Calculated properties

AlAg2Zr2 in P4/mbm, no. 127, (101) slab | r2SCAN meta-GGA | electron work function 3.69 eV
Cu12Hg5BeSn6Se18S6 in P1 | r2SCANh | ρ 6.11 g cm⁻³ | E_hull (compound itself excluded from the hull) 19 meV/atom